Crystal; Space group; Method; Result
YbMn4Al8; I4/mmm; r²SCAN; "average Bader charge of Yb 1.33 e; average Bader charge of Mn -1.14 e; average Bader charge of Al 0.41 e"
V2O3(SO4)2; P21/c; r²SCAN; "average Bader charge of V 2.33 e; average Bader charge of S 4.11 e; average Bader charge of O -1.17 e"
LiUF4; C2/c; r2SCAN+U; "average Bader charge of Li 0.92 e; average Bader charge of U 2.40 e; average Bader charge of F -0.83 e"
pyrochlore yttrium hafnate; -; r²SCAN; "average Bader charge of Y 2.29 e; average Bader charge of Hf 2.72 e; average Bader charge of O -1.43 e"
Ca2YSe3; Immm; r2SCAN+rVV10; "average Bader charge of Ca 1.44 e; average Bader charge of Y 1.80 e; average Bader charge of Se -1.56 e"
Ag2PbTiF8; P2/m; r²SCAN; "average Bader charge of Ag 0.82 e; average Bader charge of Pb 1.64 e; average Bader charge of Ti 2.53 e; average Bader charge of F -0.73 e"
YPd2O4; I41/a; r²SCAN; "average Bader charge of Y 2.28 e; average Bader charge of Pd 1.02 e; average Bader charge of O -1.08 e"
TlSrFe2Cl8; C2/m; r2SCAN+U+rVV10; "average Bader charge of Tl 0.81 e; average Bader charge of Sr 1.65 e; average Bader charge of Fe 1.50 e; average Bader charge of Cl -0.68 e"
CuSe6Br2; P-1; r2SCAN+rVV10; "average Bader charge of Cu 0.71 e; average Bader charge of Se 0.05 e; average Bader charge of Br -0.50 e"
Mg2Ir2In; P4/mbm; r²SCAN; "average Bader charge of Mg 1.60 e; average Bader charge of Ir -1.76 e; average Bader charge of In 0.32 e"
Ba2RhPtZn6; Fm-3m; r²SCAN; "average Bader charge of Ba 1.29 e; average Bader charge of Rh -1.12 e; average Bader charge of Pt -1.46 e; average Bader charge of Zn 0.00 e"
CaFe6As4; P-6m2; r²SCAN; "average Bader charge of Ca 1.36 e; average Bader charge of Fe 0.43 e; average Bader charge of As -0.98 e"